DFT results

formula & symmetry & system & method & remark & result \\
\hline
gas-phase dissociation SiH3(iPr)⁺ → SiH2(iPr)⁺ + H & - & - & ωB97M-V//ωB97X-D3(BJ) & not checked against measurements & fragmentation energy at 0 K 1.50 eV \\
Cl-Si(100) surface (2×1, 1 Cl on each dimer atom) & - & etch step (*Ge)(*Si)(*SiCl)SiCl + HCl(g) → (*Si)(*SiCl)SiCl2 + *GeH (HCl breaking the Si-Ge back bond; Ge in place of one of the site's Si neighbours), 1.18 nm² cell & r2SCAN+rVV10 & - & newly formed Si–Cl bond distance in the product state 2.06 angstrom; newly formed Ge–H bond distance in the product state 1.55 angstrom \\
a free-standing (011) film of 6 cation layers cut from polar orthorhombic (Pca21) Hf0.5Zr0.5O2 & - & polar axis c, Hf and Zr in alternate planes, with 1 × (OH⁻ added on the positive face and H⁺ added on the negative face) per 37 Å² cell & one-shot HSE06 on r2SCAN+rVV10 orbitals and geometries & not checked against measurements; sensitive to the arrangement of H & IP − IP_bare (each from the bulk valence band edge and averaged over both faces) -0.15 eV \\
HCl-modified α-Al$_{2}$O$_{3}$(0001) (7.3 molecules/nm² adsorbed on the bare surface) & - & 1.37 nm² cell & r2SCAN+rVV10 & a rebuilt layer, which a real surface needn't reach & surface-modification-induced change in vacuum level relative to the electrostatic potential at the slab center 2.50 eV \\
amorphous Ga-Zn oxide (Ga:Zn = 1:1) & - & Ga atom (bonded to 4 O; 3.56 Å from the defect) at interstitial H (charge -1; as H on metal; nearest metals Ga at 1.6 Å, Ga at 2.2 Å, Ga at 3.0 Å, Zn at 3.1 Å and Zn at 3.3 Å) & LAK on r2SCAN geometries & such values missed their lab check; a learned potential made the glass; usually not the lowest form at this charge & gallium-71 quadrupolar coupling C_Q 12.7 MHz \\
an O vacancy near the interface of amorphous Al2O3 on amorphous In3GaZn2O8 & - & 0.6 Å into the amorphous In3GaZn2O8 from interface 2, total charge +2, reaction: H in the O vacancy + H on a nearby anion → the vacancy + H2 & r2SCAN meta-GGA & one path at one site in one model; a doubtful saddle; no saddle lies above both ends; the reactants have a lower arrangement; not checked against measurements & forward activation energy 1.03 eV \\
amorphous oxide with a metal composition of In:Ga:Zn = 5:1:6 & - & O atom (bonded to 2 In and 1 Ga at 1.85 to 2.25 Å), defect-free, quenched sample 1 & r2SCAN with semicore states & such values missed their lab check; a learned potential made the glass & ¹⁷O C_Q 4.67 MHz \\
α-quartz SiO2 & P3221 & S on O's site next to a vacancy of O, net spin 0 μB at charge 0 and 1 μB at charge -1 & r2SCAN + one-dimensional multiphonon theory with HSE06 coupling & the same atoms are lower as another defect; from an extrapolated curve; other routes probably dominate; such values missed their lab check badly, and real capture can be far faster & direct NMP electron capture cross section, 300 K, charge state 0 2.5e-23 cm² \\
an extra In atom in amorphous Ta2O5 & - & charge +3, Fermi level at mid-gap, mean over cells' lowest sites & r2SCAN meta-GGA & not checked against measurements; a learned potential made the glass & incorporation energy with respect to bulk In -1.56 eV; solution energy with a gas-phase In atom as reference -3.96 eV \\
dissociative ionization of gas-phase RuO$_{2}$I by electron impact to give RuO$_{2}$⁺ + I + 2e⁻ & - & - & CCSD(T)//ωB97X-D3(BJ) & not checked against measurements; some of this molecule's thresholds have a large triples correction; includes a large, rough spin-orbit shift & thermodynamic energy threshold E$_{thr}$ at 0 K 12.12 eV \\
Cu(100) with a terrace F coverage of 8.9 nm⁻² & - & etch step *CuF + *F → CuF2(g) (the Cu is an adatom, and takes F from the terrace), 1.01 nm² cell & rev-vdW-DF2//r2SCAN+rVV10 & not checked against measurements; the saddle may be that of another motion & energy barrier 0.00 eV; reverse reaction barrier with the products still adsorbed 0.66 eV \\
wurtzite Al0.75Sc0.25N with Zn on 18.8% of the cation sites and compensating vacancies on 6.25% of the N sites & - & stress-free, one quasi-random Al27Sc12Zn9N45 cell, single domain & HSE06 hybrid DFT & the same calculation in r2SCAN+rVV10 missed its lab check & piezoelectric modulus d$_{33}$ 18.8 pm/V; piezoelectric modulus d$_{31}$ -6.6 pm/V; piezoelectric modulus d$_{15}$ -2.5 pm/V; d33,f piezo coefficient of a clamped thin film (c-axis direction) 11.13 pm/V \\